{"compound": "AsGaIn≡As• centre near the interface of Al2O3 on As-terminated In0.5Ga0.5As(001)", "system": "1.4 Å into the In0.5Ga0.5As from interface 2, the lower As-terminated (001) face of In0.5Ga0.5As against Al2O3, total charge -1, reaction: As-H + H in a bond of the channel → bare As + H2", "method": "HISS", "remark": "one path at one site in one model; the bonds that change differ from those named; not checked against measurements", "energy of the initial state relative to the neutral dangling bond alone, H2 in the gas and an electron at the conduction edge of In0.5Ga0.5As [eV]": -0.68, "energy of the transition state relative to the neutral dangling bond alone, H2 in the gas and an electron at the conduction edge of In0.5Ga0.5As [eV]": 0.91, "energy of the final state relative to the neutral dangling bond alone, H2 in the gas and an electron at the conduction edge of In0.5Ga0.5As [eV]": -0.51}